First-principles data

1. amorphous HfO₂ with 6.7 × 10¹⁴ F atoms/cm², MoCl5 adsorbed on a full inhibitor layer of (dimethylamino)trimethylsilane (bound by SiMe3(NMe2) + F* → C2H6N* + SiC3H9F; 2.5 per nm²), 1.19 nm² surface unit cell: r²SCAN+rVV10 (remark: one patch of a glass that a learned potential made; the slab has a lower form) shortest adsorbate–surface Cl–Hf distance (Cl of the adsorbate, Hf of the surface) 3.29 Å, height of the precursor Mo atom above the topmost heavy atom of the undisturbed layer 1.0 Å, net Bader charge on the adsorbed molecule -0.03 e